DFT results

compound & symmetry & functional & remark & enthalpy of mixing ΔH$_{mix}$ from the I222 end members BaAg$_{2}$VS$_{4}$ and BaAg$_{2}$VSe$_{4}$ [meV atom⁻¹] \\
\hline
BaAg$_{2}$VSeS$_{3}$ & P1 & SevenNet-l3i5 (machine-learned potential) & doubtful: the cells may differ in a second way, such as a distortion that only some of them made, so their differences needn't come from the stated change & -5.443 \\